Simulation summary

Compound & Space group & System & Theory & Remark & Result \\
\hline
fluorite CeO$_{2}$ & - & sodium atom occupying a cerium lattice site (NaCe) & r2SCAN with HSE06 band edges & - & zero phonon line (electron capture at charge 0) 2.19 eV; relaxation energy (electron capture at charge 0) 0.80 eV; mean phonon energy (electron capture at charge 0) 83 meV; lower bound on the Huang Rhys factor (electron capture at charge 0) 9.6; classical barrier to nonradiative capture (electron capture at charge 0) 0.61 eV; emission width at 300 K (electron capture at charge 0) 0.63 eV \\
monoclinic InAl$_{7}$N$_{8}$ & Cm & beryllium atom occupying an aluminum lattice site (BeAl), ordered-alloy cell, site 4b, N coordination number 4, mean interatomic distance to these N atoms 1.89 Å & r2SCAN with HSE06 band edges + a polaron self-interaction correction & this method missed its lab check on levels & zero phonon line (electron capture at charge 0) 3.26 eV; relaxation energy (electron capture at charge 0) 1.05 eV; mean phonon energy (electron capture at charge 0) 62 meV; lower bound on the Huang Rhys factor (electron capture at charge 0) 16.9; classical barrier to nonradiative capture (electron capture at charge 0) 1.17 eV; emission width at 300 K (electron capture at charge 0) 0.66 eV \\
cubic CaF$_{2}$ & - & chlorine atom occupying a fluorine lattice site (ClF) & r2SCAN with HSE06 band edges & the carriers may be the host's own; a charge may not be stable & zero phonon line (electron capture at charge +1) 7.78 eV; relaxation energy (electron capture at charge +1) 2.00 eV; mean phonon energy (electron capture at charge +1) 43 meV; lower bound on the Huang Rhys factor (electron capture at charge +1) 46.1; classical barrier to nonradiative capture (electron capture at charge +1) 4.19 eV; emission width at 300 K (electron capture at charge +1) 0.84 eV \\
zincblende AlAs & - & interstitial tantalum atom (Ta$_{i}$) & DD-RSH-CAM & a lower state may be missing; this method missed its lab check on levels & zero phonon line (hole capture at charge +1) 1.20 eV; relaxation energy (hole capture at charge +1) 0.19 eV; mean phonon energy (hole capture at charge +1) 41 meV; lower bound on the Huang Rhys factor (hole capture at charge +1) 4.7; classical barrier to nonradiative capture (hole capture at charge +1) 1.34 eV; emission peak if radiative (hole capture at charge +1) 1.01 eV \\
hexagonal CdS & - & copper atom occupying a cadmium lattice site (CuCd) & r2SCAN+rVV10 with HSE06 band edges + a polaron self-interaction correction & this method missed its lab check on levels & zero phonon line (electron capture at charge 0) 0.80 eV; relaxation energy (electron capture at charge 0) 0.19 eV; mean phonon energy (electron capture at charge 0) 22 meV; lower bound on the Huang Rhys factor (electron capture at charge 0) 8.8; classical barrier to nonradiative capture (electron capture at charge 0) 0.49 eV; emission width at 300 K (electron capture at charge 0) 0.24 eV \\
rutile (TiO$_{2}$) & - & platinum atom occupying a titanium lattice site (PtTi) & DD-RSH-CAM & a charge may not be stable & zero phonon line (electron capture at charge +1) 3.03 eV; relaxation energy (electron capture at charge +1) 1.20 eV; mean phonon energy (electron capture at charge +1) 59 meV; lower bound on the Huang Rhys factor (electron capture at charge +1) 20.2; classical barrier to nonradiative capture (electron capture at charge +1) 0.70 eV; emission peak if radiative (electron capture at charge +1) 1.84 eV \\
cubic In$_{4}$AsP$_{3}$ & P$\bar{4}$3m & tin atom occupying a phosphorus lattice site (SnP), ordered alloy & DD-RSH-CAM & this method missed its lab check on levels & zero phonon line (electron capture at charge 0) 0.64 eV \\
CuAu-I GaAlAs$_{2}$ & - & ruthenium atom occupying a gallium lattice site (RuGa), ordered alloy & DD-RSH-CAM & - & zero phonon line (hole capture at charge -1) 1.22 eV; relaxation energy (hole capture at charge -1) 0.19 eV; mean phonon energy (hole capture at charge -1) 29 meV; lower bound on the Huang Rhys factor (hole capture at charge -1) 6.5; classical barrier to nonradiative capture (hole capture at charge -1) 1.42 eV; emission peak if radiative (hole capture at charge -1) 1.03 eV \\